Simulation summary

crystal; symmetry; system; theory; remark; largest displacement magnitude among host-lattice atoms [Å]
trigonal HfTi₂CN₂; P3̄m1, trigonal; neutral nitrogen self-interstitial (Nᵢ), 24-atom supercell; GGA-PBEsol; -; 0.205
tetragonal NbFeBa₂O₆; P4/mmm, tetragonal; neutral argon interstitial defect (Arᵢ), 30-atom supercell; GGA-PBEsol; not the ground state; 0.756
trigonal GeBi₂Sb₂S₇; P3m1, trigonal; neutral hydrogen interstitial defect (Hᵢ), 36-atom supercell; rVV10; -; 0.753
monoclinic K₂SbNbO₆; Pm, monoclinic; neutral hydrogen interstitial defect (Hᵢ), 30-atom supercell; GGA-PBEsol; -; 0.237
willemite-II Si₃N₄; -; neutral lithium interstitial defect (Liᵢ), 28-atom supercell; r2SCAN meta-GGA; -; 0.339
rhombohedral ZrHfCN; R3m, rhombohedral; neutral helium interstitial defect (Heᵢ), 28-atom supercell; r2SCAN meta-GGA; -; 0.093
rhombohedral AuPd; R3̄m, rhombohedral; neutral oxygen interstitial defect (Oᵢ), 32-atom supercell; GGA-PBE; -; 0.275
tetragonal Ga₂InP₃; I4̄m2, tetragonal; neutral oxygen interstitial defect (Oᵢ), 30-atom supercell; r2SCAN meta-GGA; -; 0.473